According to DFT (LDA), a two-dimensional structure of ordered AlTe$_{0.5}$Se$_{0.375}$S$_{0.125}$ (remark: doubtful: it includes the strain energy of another functional's geometry) has a mixing energy relative to isostructural Al$_{2}$TeSe and Al$_{2}$TeS sheets of -0.649 meV/atom.